Computed values

an unsupported 6-cation-layer (010) slab cleaved from ferroelectric o-Hf0.5Zr0.5O2 (Pca21) (polar axis c, Hf and Zr in alternate planes, 2×1 cell, bare, doped with 1 Ge for Hf per 53 Å² cell, dopants in the outermost cation layer) was studied in r²SCAN+rVV10 (remark: not checked against measurements), where its solution energy (taking up rutile GeO2 and giving off monoclinic HfO2) equals -0.301 eV per Ge and its change on doping in the vacuum-level step (face near the dopants minus far face) equals -0.25 eV.
Within PBEsol on r²SCAN+rVV10 geometries, an unsupported 6-cation-layer ZrO2 (101) slab cleaved from the tetragonal P42/nmc phase (indexed on a 3.6 × 3.6 × 5.2 Å cell, with 2 H2O taken up on each face, doped with 1 Ge for Zr per 45 Å² cell, dopants in the outermost cation layer) (remark: not checked against measurements) is found to have a solution energy (taking up rutile GeO2 and giving off monoclinic ZrO2) of -0.239 eV per Ge.